Calculated properties

An O atom (bonded to 3 In; 3.54 Å from the defect) at an O vacancy holding one H (charge +1; as H on metal; the missing O was bonded to 1 In and 2 Zn; nearest metals Zn at 1.8 Å, In at 2.2 Å, Zn at 2.9 Å, Ga at 3.1 Å and Ga at 3.2 Å) in low-density amorphous structure of InGaZnO4 at 5.24 grams per cubic centimetre was studied in r²SCAN (remark: not checked against measurements; a learned potential made the glass; without the cell's charged background, about 0.2 eV higher per unit of positive charge; with the core hole its sign may differ), where its O 1s binding energy shift without final-state effects, relative to the O average in the defect-free film equals -0.45 eV and its initial-state O 1s core-level binding energy shift relative to the same atom in the defect-free structure equals 0.04 eV.
Within r²SCAN, an O atom (bonded to 2 In, 1 Ga and 1 Zn; 3.09 Å from the defect) at interstitial H (charge -1; as H on metal; nearest metals In at 1.7 Å, Zn at 2.4 Å, Zn at 2.4 Å, Zn at 2.5 Å and In at 2.8 Å) in amorphous 3:1:2 indium-gallium-zinc oxide (remark: not checked against measurements; a learned potential made the glass; usually not the lowest form at this charge; without the cell's charged background, about 0.2 eV higher per unit of positive charge; with the core hole its sign may differ) is found to have an O 1s binding energy shift without final-state effects, relative to the O average in the defect-free film of 0.91 eV and an initial-state O 1s core-level binding energy shift relative to the same atom in the defect-free structure of -0.09 eV.
Within r²SCAN, an O atom (bonded to 2 In and 1 Zn; to 2 In and 2 Zn without the defect; 2.28 Å from the defect) at an O vacancy holding one H (charge +1; as H on metal; the missing O was bonded to 1 In, 1 Ga and 1 Zn; nearest metals Zn at 1.8 Å, Ga at 2.0 Å, In at 2.7 Å, Zn at 3.3 Å and Zn at 3.4 Å) in amorphous 5:1:6 indium-gallium-zinc oxide (remark: not checked against measurements; a learned potential made the glass; without the cell's charged background, about 0.2 eV higher per unit of positive charge; with the core hole its sign may differ) is found to have an O 1s binding energy shift without final-state effects, relative to the O average in the defect-free film of -0.50 eV and an initial-state O 1s core-level binding energy shift relative to the same atom in the defect-free structure of -0.01 eV.
Within r²SCAN, an O atom (bonded to 1 In and 2 Ga; 3.19 Å from the defect) at an O vacancy (charge +2; the missing O was bonded to 2 In and 2 Zn; nearest metals In at 2.4 Å, Zn at 2.7 Å, In at 2.8 Å, Zn at 3.2 Å and In at 3.6 Å) in amorphous 2:1:2 indium-gallium-zinc oxide (remark: not checked against measurements; a learned potential made the glass; includes a lasting rearrangement of the glass; without the cell's charged background, about 0.2 eV higher per unit of positive charge; with the core hole its sign may differ) is found to have an O 1s binding energy shift without final-state effects, relative to the O average in the defect-free film of -0.02 eV and an initial-state O 1s core-level binding energy shift relative to the same atom in the defect-free structure of -0.03 eV.